DFT (r2SCAN) run on LiNbWO6 (P-421m) finished: percentage lattice strain Δa/a at 1% volume dilatation = 0.22, percent change in lattice parameter c per 1% change in volume = 0.56
r²SCAN and r²SCAN+rVV10 run on Cu2BeSiTe4 (I-42m) finished: ωLO,max = 475 cm-1
DFT (r2SCAN) run on CuAuAl2Se4 (I-42m) finished: constant-volume specific heat capacity at 298 K = 0.293 J/g·K
DFT (r2SCAN) run on CuAl (Pmma) (remark: without LO-TO splitting) finished: highest Γ-point phonon frequency = 328 cm-1
HSE06 with spin–orbit coupling run on ilmenite-type TiSnO3, holes finished: maximum PF/τ at room temperature = 2.7 ×10¹⁰ W/(m K² s), maximum PF/τ at 600 K = 7.5 ×10¹⁰ W/(m K² s), maximum PF/τ at 900 K = 13 ×10¹⁰ W/(m K² s)
HSE06 with spin–orbit coupling run on double perovskite La2MgPtO6, n-type conduction finished: thermopower at 600 K for a doping level of 1e+18 cm⁻³ = -736 uV/K, thermopower at 600 K for a doping level of 1e+19 cm⁻³ = -538 uV/K, thermopower at 600 K for a doping level of 1e+20 cm⁻³ = -341 uV/K, thermopower at 600 K for a doping level of 1e+21 cm⁻³ = -154 uV/K
HSE06 with spin–orbit coupling run on CuScZrS4 (Imma), n-type conduction finished: maximum PF/τ at room temperature = 4.0 ×10¹⁰ W/(m K² s), maximum PF/τ at 600 K = 15 ×10¹⁰ W/(m K² s), maximum PF/τ at 900 K = 32 ×10¹⁰ W/(m K² s)
r²SCAN+rVV10 run on YAuTe2 (R3m) finished: average second-order on-site IFC of Y atoms = 111 N/m, average second-order on-site IFC of Au atoms = 76 N/m, average second-order on-site IFC of Te atoms = 90 N/m
hybrid DFT (HSE06) run on Zn4Se3S (R3m) finished: optical permittivity ε_opt = 5.82, optical index n = 2.41, n_max − n_min = 0.006, R (below Eg) = 0.171, electronic dipole polarizability = 25.8 Å³ per formula unit
DFT (r2SCAN) run on AlN (R3m) finished: refractive index n⊥ for polarisation normal to c = 2.055, n (E ∥ c) = 2.073 [experimental value: AlN (P63mc): refractive index 2.2 (at 400 nm, in the basal plane, 300 K); AlN (hexagonal, P63mc): refractive index 2.2 (single crystal, at 589 nm, along c)]
HSE06 with spin–orbit coupling run on scheelite-type HfSiO4 (I41/a), holes finished: thermopower at room temperature for a doping level of 1e+18 cm⁻³ = 709 uV/K, thermopower at room temperature for a doping level of 1e+19 cm⁻³ = 511 uV/K, thermopower at room temperature for a doping level of 1e+20 cm⁻³ = 316 uV/K, thermopower at room temperature for a doping level of 1e+21 cm⁻³ = 141 uV/K
DFT (r2SCAN) run on Cs3VO(CO3)(O2)2 (Cm) finished: average vibrational frequency of the cesium atoms = 61 cm-1, average vibrational frequency of the vanadium atoms = 393 cm-1, average vibrational frequency of the carbon atoms = 990 cm-1, average vibrational frequency of the oxygen atoms = 441 cm-1
HSE06 with spin–orbit coupling run on ordered W0.5Mo0.5Se2 (P-6m2), n-type conduction finished: thermopower at room temperature for a doping level of 1e+18 cm⁻³ = -511 uV/K, thermopower at room temperature for a doping level of 1e+19 cm⁻³ = -318 uV/K, thermopower at room temperature for a doping level of 1e+20 cm⁻³ = -156 uV/K, thermopower at room temperature for a doping level of 1e+21 cm⁻³ = -68 uV/K
DFT (r2SCAN) run on Na2Mg(SeO4)2·2H2O (P-1) finished: r.m.s. amplitude of vibration of hydrogen parallel to the a axis at 298 K = 0.179 angstrom, rms displacement of H along the b axis at 298 K = 0.174 angstrom, rms displacement of H along c at 298 K = 0.152 angstrom, r.m.s. amplitude of vibration of selenium parallel to the a axis at 298 K = 0.083 angstrom, rms displacement of Se along the b axis at 298 K = 0.091 angstrom, rms displacement of Se along c at 298 K = 0.092 angstrom
r²SCAN+rVV10 run on Ag2Ga2TeSe3 (C2), at 300 K finished: frequency at 50% cumulative lattice thermal conductivity for 100 nm grains = 39 cm-1, frequency at 90% cumulative lattice thermal conductivity for 100 nm grains = 100 cm-1
DFT (r2SCAN) run on BaW2TeO9 (P21) finished: largest linear electro-optic coefficient = 5.83 pm/V, maximum electro-optic figure of merit n³r = 46.4 pm/V, maximum electro-optic figure of merit n³r/ε (ε along the field) = 2.21 pm/V